Calculated properties

r²SCAN-D4//ωB97X-D3(BJ) run on the gas-phase protolysis Ir(Me-amd)(CO)2 + CH3OH → Ir(CH3O)(CO)2 + HMe-amd, HMe-amd: N,N'-dimethylacetamidine, Me-amd: N,N'-dimethylacetamidinate (remark: the same calculation in ωB97M-V missed its lab check on transition metals' reaction enthalpies) finished: 298 K reaction enthalpy = 112.0 kJ mol⁻¹
ωB97M-V//ωB97X-D3(BJ) run on bimolecular gas-phase abstraction step Cl + SiCl(CH3)3 → SiCl(CH2)(CH3)2 + HCl finished: 298 K reaction enthalpy = -4.9 kJ mol⁻¹, ΔG of reaction at 100 °C and 1 bar = -19.6 kJ mol⁻¹, ΔG of reaction at 200 °C and 1 bar = -23.5 kJ mol⁻¹, ΔG of reaction at 300 °C and 1 bar = -27.4 kJ mol⁻¹, ΔG of reaction at 400 °C and 1 bar = -31.3 kJ mol⁻¹
ωB97M-V//ωB97X-D3(BJ) run on protonolysis reaction RuCl4 + (CH3)2NNH2 → Ru(CH3N(CH3)NH)Cl3 + HCl in the gas phase (remark: this method missed its lab check on transition metals' reaction enthalpies; a ground state's spin is unsure) finished: 298 K reaction enthalpy = -73.0 kJ mol⁻¹, ΔG of reaction at 100 °C and 1 bar = -61.4 kJ mol⁻¹, ΔG of reaction at 200 °C and 1 bar = -58.7 kJ mol⁻¹, ΔG of reaction at 300 °C and 1 bar = -56.3 kJ mol⁻¹, ΔG of reaction at 400 °C and 1 bar = -54.0 kJ mol⁻¹
PW6B95-D3(BJ)//ωB97X-D3(BJ) run on bimolecular gas-phase abstraction step O + Ga(CH3)3 → Ga(CH2)(CH3)2 + OH finished: 298 K reaction enthalpy = -12.3 kJ mol⁻¹
PBE0-D3(BJ)//ωB97X-D3(BJ) run on homogeneous gas reaction in which TaH(CH3)3Cl and BH3 swap ligands to yield TaH2(CH3)3 and BH2Cl (remark: not checked against measurements) finished: 298 K reaction enthalpy = 76.1 kJ mol⁻¹
ωB97M-V//ωB97X-D3(BJ) run on the gas-phase abstraction RuOF4 + GeH3 → RuOF3 + GeH3F (remark: this method missed its lab check on transition metals' reaction enthalpies) finished: 298 K reaction enthalpy = -258.9 kJ mol⁻¹, ΔG of reaction at 100 °C and 1 bar = -271.9 kJ mol⁻¹, ΔG of reaction at 200 °C and 1 bar = -275.2 kJ mol⁻¹, ΔG of reaction at 300 °C and 1 bar = -278.3 kJ mol⁻¹, ΔG of reaction at 400 °C and 1 bar = -281.4 kJ mol⁻¹
CCSD(T)//ωB97X-D3(BJ) run on the gas-phase protolysis MoF5 + H2O2 → Mo(OOH)F4 + HF (remark: the same calculation in ωB97M-V missed its lab check on transition metals' reaction enthalpies) finished: 298 K reaction enthalpy = -27.6 kJ mol⁻¹
CCSD(T)//ωB97X-D3(BJ) run on homogeneous gas reaction in which ZrHF3 and SiH4 swap ligands to yield ZrH2F2 and SiH3F (remark: not checked against measurements) finished: 298 K reaction enthalpy = 108.9 kJ mol⁻¹
CCSD(T)//ωB97X-D3(BJ) run on homogeneous gas reaction in which IrCl(CO)3 and SiH(CH3)3 swap ligands to yield IrH(CO)3 and SiCl(CH3)3 (remark: not checked against measurements) finished: 298 K reaction enthalpy = -40.8 kJ mol⁻¹
ωB97M-V//ωB97X-D3(BJ) run on homogeneous gas reaction in which GeCl3CH3 and Al(CH3)3 swap ligands to yield GeCl2(CH3)2 and Al(CH3)2Cl (remark: not checked against measurements) finished: 298 K reaction enthalpy = -103.0 kJ mol⁻¹, ΔG of reaction at 100 °C and 1 bar = -105.7 kJ mol⁻¹, ΔG of reaction at 200 °C and 1 bar = -106.7 kJ mol⁻¹, ΔG of reaction at 300 °C and 1 bar = -107.7 kJ mol⁻¹, ΔG of reaction at 400 °C and 1 bar = -108.7 kJ mol⁻¹
PBE0-D3(BJ)//ωB97X-D3(BJ) run on insertion W(CH3)6(g) + SiF2(g) → W(SiF2CH3)(CH3)5(g) (remark: the same calculation in ωB97M-V missed its lab check on transition metals' reaction enthalpies) finished: 298 K reaction enthalpy = -226.3 kJ mol⁻¹
r²SCAN-D4//ωB97X-D3(BJ) run on the gas-phase ligand exchange NbF5 + Ga(CH3)3 → Nb(CH3)F4 + Ga(CH3)2F (remark: not checked against measurements) finished: 298 K reaction enthalpy = 32.1 kJ mol⁻¹
PW6B95-D3(BJ)//ωB97X-D3(BJ) run on reaction of SiF4 with CH3SH to form SiF3SCH3 and HF in the gas phase finished: 298 K reaction enthalpy = 87.3 kJ mol⁻¹
PW6B95-D3(BJ)//ωB97X-D3(BJ) run on reaction of IrCl3 with N2H4 to form Ir(NH2NH)Cl2 and HCl in the gas phase (remark: the same calculation in ωB97M-V missed its lab check on transition metals' reaction enthalpies; strong spin-orbit coupling is left out) finished: 298 K reaction enthalpy = -74.2 kJ mol⁻¹
ωB97M-V//ωB97X-D3(BJ) run on reaction of Ta(NH2)3Cl2 with NH3 to form Ta(NH2)4Cl and HCl in the gas phase (remark: this method missed its lab check on transition metals' reaction enthalpies) finished: 298 K reaction enthalpy = 68.1 kJ mol⁻¹, ΔG of reaction at 100 °C and 1 bar = 68.0 kJ mol⁻¹, ΔG of reaction at 200 °C and 1 bar = 67.8 kJ mol⁻¹, ΔG of reaction at 300 °C and 1 bar = 67.5 kJ mol⁻¹, ΔG of reaction at 400 °C and 1 bar = 67.1 kJ mol⁻¹
PW6B95-D3(BJ)//ωB97X-D3(BJ) run on reaction of HfH2I2 with H2 to form HfH3I and HI in the gas phase (remark: the same calculation in ωB97M-V missed its lab check on transition metals' reaction enthalpies) finished: 298 K reaction enthalpy = 194.0 kJ mol⁻¹
PW6B95-D3(BJ)//ωB97X-D3(BJ) run on homogeneous gas reaction in which SiHCl2CH2CH3 and Zn(C2H5)2 swap ligands to yield SiCl2(CH2CH3)2 and ZnH(C2H5) (remark: not checked against measurements) finished: 298 K reaction enthalpy = -40.2 kJ mol⁻¹
CCSD(T)//ωB97X-D3(BJ) run on reaction of TiHF3 with H2 to form TiH2F2 and HF in the gas phase (remark: the same calculation in ωB97M-V missed its lab check on transition metals' reaction enthalpies) finished: 298 K reaction enthalpy = 204.9 kJ mol⁻¹
PW6B95-D3(BJ)//ωB97X-D3(BJ) run on reaction of NbH2F3 with H2 to form NbH3F2 and HF in the gas phase (remark: the same calculation in ωB97M-V missed its lab check on transition metals' reaction enthalpies) finished: 298 K reaction enthalpy = 117.5 kJ mol⁻¹
PBE0-D3(BJ)//ωB97X-D3(BJ) run on gas-phase insertion TaH3Cp2 + GeH2 → TaH2(GeH3)Cp2 (remark: the same calculation in ωB97M-V missed its lab check on transition metals' reaction enthalpies) finished: 298 K reaction enthalpy = -226.3 kJ mol⁻¹
ωB97M-V//ωB97X-D3(BJ) run on vapor-phase ligand redistribution RhCl3 + Al(N(CH3)2)3 → Rh(N(CH3)2)Cl2 + Al(N(CH3)2)2Cl (remark: not checked against measurements; a ground state's spin is unsure) finished: 298 K reaction enthalpy = -126.2 kJ mol⁻¹, ΔG of reaction at 100 °C and 1 bar = -140.4 kJ mol⁻¹, ΔG of reaction at 200 °C and 1 bar = -143.9 kJ mol⁻¹, ΔG of reaction at 300 °C and 1 bar = -147.4 kJ mol⁻¹, ΔG of reaction at 400 °C and 1 bar = -150.9 kJ mol⁻¹
PBE0-D3(BJ)//ωB97X-D3(BJ) run on reaction of SiH2I2 with (CH3)2NNH2 to form SiH2INHN(CH3)2 and HI in the gas phase finished: 298 K reaction enthalpy = 14.2 kJ mol⁻¹
ωB97M-V//ωB97X-D3(BJ) run on reaction of SiF2(CH3)2 with HF to form SiF3CH3 and CH4 in the gas phase finished: 298 K reaction enthalpy = -148.8 kJ mol⁻¹, ΔG of reaction at 100 °C and 1 bar = -145.3 kJ mol⁻¹, ΔG of reaction at 200 °C and 1 bar = -144.0 kJ mol⁻¹, ΔG of reaction at 300 °C and 1 bar = -142.5 kJ mol⁻¹, ΔG of reaction at 400 °C and 1 bar = -140.8 kJ mol⁻¹
PW6B95-D3(BJ)//ωB97X-D3(BJ) run on gas-phase ligand substitution of Ti(CH3)Cl3 with SiH3N(CH3)2, giving Ti(N(CH3)2)Cl3 and releasing SiH3CH3 (remark: not checked against measurements) finished: 298 K reaction enthalpy = -79.2 kJ mol⁻¹